Simulation summary

compound & symmetry & method & result \\
\hline
Rb2YPuO4 & P2/m & DFT-r2SCAN & valence-band hole effective mass at an angle of 9° to a 14 m_0; hole mass 9° off the ab-plane normal 46 m_0 \\
TlInF6 & P-31c & DFT-r2SCAN & ab-plane hole mass 4.9 m_0; effective hole mass along the crystallographic c axis 3.0 m_0 \\
LiTlAl2Br8 & P-3 & r2SCAN+rVV10 & ab-plane hole mass 8.5 m_0; effective hole mass along the crystallographic c axis 3.5 m_0 \\
TbSmNa$_2$Se$_4$ & P2/m, monoclinic & r2SCAN+rVV10 & effective mass of holes in the b direction 0.69 m_0; a-axis hole effective mass 0.69 m_0; m$_h$* (⊥ ab plane) 1.7 m_0 \\
CeZrSe4 & C2/m & r2SCAN+rVV10 & hole effective mass at 8° from the normal to the bc plane 0.82 m_0; hole eff. mass (8° from c) 2.2 m_0; effective mass of holes in the b direction 2.4 m_0 \\
Au$_2$AgKF$_8$ & I$\bar{4}$, tetragonal & DFT-r2SCAN & ab-plane hole mass 3.1 m_0 \\
NiNa$_4$I$_6$F & Cm, monoclinic & r2SCAN+U+rVV10 & hole eff. mass (6° from [101]) 4.5 m_0; hole eff. mass (3° from [10$\bar{1}$]) 12 m_0; effective mass of holes in the b direction 18 m_0 \\
C$_{24}$H$_{38}$Cu$_4$I$_6$N$_4$O$_4$ & P$\bar{1}$, triclinic & r2SCAN+rVV10 & hole effective mass m$_h$* at 20° from [010] 7.5 m_0; valence-band hole effective mass at an angle of 13° to a 38 m_0 \\
Ti$_3$CrNa$_4$S$_8$ & R3m, rhombohedral & DFT-r2SCAN & ab-plane hole mass 2.5 m_0; effective hole mass along the crystallographic c axis 5.6 m_0 \\
CaZrP$_2$O$_8$ & Pnma, orthorhombic & DFT-r2SCAN & effective mass of holes in the b direction 1.4 m_0; a-axis hole effective mass 5.1 m_0; effective hole mass along the crystallographic c axis 20 m_0 \\
PbS$_2$O$_3$ & Pbca, orthorhombic & r2SCAN+rVV10 & a-axis hole effective mass 4.2 m_0; effective hole mass along the crystallographic c axis 5.9 m_0; effective mass of holes in the b direction 7.8 m_0 \\
K2ScPuO4 & P2/m & DFT-r2SCAN & effective mass of holes in the b direction 12 m_0; a-axis hole effective mass 15 m_0 \\
Dy(OH)2Br & P21/m & r2SCAN+rVV10 & valence-band hole effective mass at an angle of 4° to a 0.64 m_0; effective mass of holes in the b direction 3.1 m_0; hole mass 4° off the ab-plane normal 8.2 m_0 \\
PaMnP$_2$N$_6$ & C2/c, monoclinic & DFT-r2SCAN & valence-band hole effective mass at an angle of 8° to a 4.4 m_0; effective mass of holes in the b direction 4.6 m_0; hole mass 8° off the ab-plane normal 18 m_0 \\
Ag$_2$TlKBr$_6$ & R3, rhombohedral & r2SCAN+rVV10 & ab-plane hole mass 1.9 m_0; effective hole mass along the crystallographic c axis 1.2 m_0 \\
SnLuSbO$_6$ & P312, trigonal & DFT-r2SCAN & ab-plane hole mass 9.4 m_0; effective hole mass along the crystallographic c axis 2.6 m_0 \\
CH$_3$O$_3$PPb & R$\bar{3}$, rhombohedral & r2SCAN+rVV10 & ab-plane hole mass 3.5 m_0; effective hole mass along the crystallographic c axis 1.2 m_0 \\
CaYO2Cl & C2/m & DFT-r2SCAN & effective mass of holes in the b direction 2.0 m_0; valence-band hole effective mass at an angle of 17° to a 2.4 m_0; hole mass 17° off the ab-plane normal 10 m_0 \\
RuNiKBr$_6$ & P312, trigonal & r2SCAN+U+rVV10 & ab-plane hole mass 8.0 m_0; effective hole mass along the crystallographic c axis 13 m_0 \\
Sc$_2$Ra$_3$S$_6$ & I4/mmm, tetragonal & r2SCAN+rVV10 & ab-plane hole mass 0.48 m_0 \\
Si$_2$H$_6$S & Pbcn, orthorhombic & r2SCAN+rVV10 & a-axis hole effective mass 4.9 m_0; effective hole mass along the crystallographic c axis 11 m_0; effective mass of holes in the b direction 20 m_0 \\
ScCuEuSeS$_2$ & Cmcm, orthorhombic & DFT-r2SCAN & a-axis hole effective mass 16 m_0; effective mass of holes in the b direction 45 m_0 \\
KH$_7$C$_3$O$_3$ & C2/m, monoclinic & r2SCAN+rVV10 & effective mass of holes in the b direction 1.6 m_0; valence-band hole effective mass at an angle of 3° to a 1.8 m_0; hole mass 3° off the ab-plane normal 21 m_0 \\
ZnRbSbBr$_6$ & P312, trigonal & r2SCAN+rVV10 & ab-plane hole mass 13 m_0; effective hole mass along the crystallographic c axis 14 m_0 \\
SrV3O9 & C2221 & DFT-r2SCAN & effective mass of holes in the b direction 2.2 m_0; effective hole mass along the crystallographic c axis 6.2 m_0; a-axis hole effective mass 18 m_0 \\
AlMnF$_5$ & Immm, orthorhombic & r2SCAN+U & effective hole mass along the crystallographic c axis 14 m_0; effective mass of holes in the b direction 20 m_0; a-axis hole effective mass 46 m_0 \\
6H-CdI$_2$ & P3m1, trigonal & r2SCAN+rVV10 & ab-plane hole mass 1.1 m_0; effective hole mass along the crystallographic c axis 3.2 m_0 \\
MoY$_2$LiO$_6$ & P2$_1$/c, monoclinic & r2SCAN+U & hole effective mass at 10° from the normal to the bc plane 9.5 m_0; effective mass of holes in the b direction 18 m_0; hole eff. mass (10° from c) 32 m_0 \\
C$_2$H$_5$N$_3$S$_2$ & P2$_1$, monoclinic & r2SCAN+rVV10 & effective mass of holes in the b direction 3.7 m_0; hole effective mass at 8° from the normal to the bc plane 4.5 m_0; hole eff. mass (8° from c) 15 m_0 \\
HgLa$_7$Br$_{12}$ & R$\bar{3}$, rhombohedral & r2SCAN+rVV10 & ab-plane hole mass 36 m_0; effective hole mass along the crystallographic c axis 0.15 m_0 \\
ScKSe$_4$ & P4/nbm, tetragonal & r2SCAN+rVV10 & ab-plane hole mass 0.29 m_0 \\
RuAsP & Pmn2$_1$, orthorhombic & DFT-r2SCAN & effective hole mass along the crystallographic c axis 0.34 m_0; a-axis hole effective mass 0.36 m_0; effective mass of holes in the b direction 0.44 m_0 \\